Formula	Space group	Case	Theory	Neptunium isomer shift referenced to NpAl2 [mm/s]
intermetallic NpGa2	P6/mmm, no. 191	neptunium-237 Mössbauer spectra	r²SCAN	18
Rb2NpCl4F2	C2/m, no. 12	neptunium-237 Mössbauer spectra	r²SCAN	-6
sodium scandium neptunium sulfide (Na4Sc3NpS8)	R-3m, no. 166	neptunium-237 Mössbauer spectra	r²SCAN	15
rubidium protactinium neptunium telluride (Rb4PaNp3Te8)	R-3m, no. 166	neptunium-237 Mössbauer spectra	r2SCAN+rVV10	25
rubidium neptunium bromide (RbNpBr6)	C2/m, no. 12	neptunium-237 Mössbauer spectra	r2SCAN+rVV10	-19
KCoNp2S4	Cmcm	237Np Mössbauer spectrum	r²SCAN	24
NpI4Cl	I4/m	237Np Mössbauer spectrum	r2SCAN+rVV10	-8
Li3YNp2Se6	C2/m	237Np Mössbauer spectrum	r²SCAN	22
neptunium carbide (NpC)	R-3m, no. 166	neptunium-237 Mössbauer spectra	r²SCAN	-19
neptunium technetium germanide (Np2Tc3Ge4)	P21/c, no. 14	neptunium-237 Mössbauer spectra	r²SCAN	7
cerium uranium neptunium nitride (Ce2UNpN4)	P2/m, no. 10	neptunium-237 Mössbauer spectra	r²SCAN	-4
LiCuNpO4	Imma	237Np Mössbauer spectrum	r²SCAN	-46
Li6NpO6	R-3m	237Np Mössbauer spectrum	r²SCAN	-63
lead indium neptunium bromide (PbInNpBr6)	P-31c, no. 163	neptunium-237 Mössbauer spectra	r²SCAN	29
KNpGeBr6	P-31c, no. 163	neptunium-237 Mössbauer spectra	r²SCAN	29
Na2MnNpCl8	P2/m	237Np Mössbauer spectrum	r²SCAN	-4